Computed values

| Formula | Symmetry | System | observed | Method | Vacuum work function [eV] |
|---|---|---|---|---|---|
| BaPtHg(001) surface | P4/nmm | - | - | DFT (r2SCAN) | 1.87 |
| LaNiSnH(210) surface | Pnma | non-spin-polarized | - | r2SCAN+rVV10 | 3.04 |
| Zr5CuSn3 | P63/mcm | (11-22) surface | - | DFT (r2SCAN) | 3.85 |
| Ca₂Ir₂I(0001) surface | P6̄m2 | - | - | DFT (r2SCAN) | 4.07 |
| Be | Im-3m | (321) surface | Be (P63/mmc): work function = 5.08 eV | DFT (r2SCAN) | 4.79 |
| Pt3Ga7 | Im-3m | (110) surface | - | DFT (r2SCAN) | 4.30 |
| orthorhombic Ag₃Sn(001) surface | - | - | - | DFT (r2SCAN) | 4.35 |
| Pd6P | I4/mmm | (112) surface | - | DFT (r2SCAN) | 5.02 |
| HoIrGa(112) surface | Pnma | - | - | DFT (r2SCAN) | 3.75 |
| LaPdAs(101̄2) surface | P6₃/mmc | - | - | r2SCAN+rVV10 | 3.38 |
| LaCu₂(101̄1) surface | P6/mmm | - | - | DFT-PBE | 3.15 |
| BaCuAu | P63/mmc | (10-12) surface | - | r2SCAN+rVV10 | 2.78 |